## TiSc$_{3}$N$_{4}$ (Pm-3m, No. 221), under biaxial strain of -0.75% in the (110) plane
DFT (PBE) results
density of states within about 0.2 eV of the Fermi level: 0.167 states/eV per atom
energy relative to the unstrained cell: 2.030 meV/atom
mean in-plane stress, positive in tension: -3.796 GPa

## TaN (P63mc), at 8 GPa
CHGNet 0.3.0 (machine-learned potential) results
remark: doubtful: it relaxed to a cell whose proportions differ from the given one's by over 8%; without LO-TO splitting
highest zone-center phonon frequency: 386 cm⁻¹

## cubic In$_{2}$Ge$_{2}$O$_{7}$, under biaxial strain of +1% in the (001) plane
DFT-LDA results
remark: doubtful
hole mass (harmonic mean over directions): 1.714 m_e

## LiNiSn4 (I4/mcm)
DFT (PBE) results
volume: 21 Å³ per atom

## CoMg$_{2}$B$_{2}$O$_{6}$ (Pnnm, No. 58)
r2SCAN meta-GGA results
net magnetic moment: 0.3 μB per atom

## Hg2SSe (Cm), +2.4% biaxial strain in the (001) plane
optB88-vdW results
volume: 29 Å³ per atom

## rhombohedral GeTe, under biaxial strain of -1.6% in the (11-20) plane
r2SCAN meta-GGA results
lowest optical phonon at the zone centre (negative if imaginary): 94.00 cm⁻¹

## SnTiPbSrO$_{6}$ (Pmm2, No. 25), under biaxial strain of +3% in the (001) plane
DFT (PBE) results
calculated band gap: 2.6 eV